In4P3Sb [I-42m] | GFN1-xTB (tight binding) | B0 63 GPa
tetragonal ordered Sc0.5In0.5N(110) [P4/mmm, no. 123], 9.1 Å slab | DFT-PBE | ionization energy 3.79 eV
cubic PrHg2Cd [Fm-3m, no. 225] | LDA (VWN) (remark: not the ground state) | D(E) averaged from about 0.4 eV below to about 0.4 eV above EF 2.282 states/eV per atom | spin polarisation of the electronic states near the Fermi level 80.75 % | maximum local spin moment 2.129 Bohr magnetons
tetragonal ordered ScCdIn0.5Ga0.5C2 [I-42m, no. 121] | DFT (LDA) | calculated band gap 0.38 eV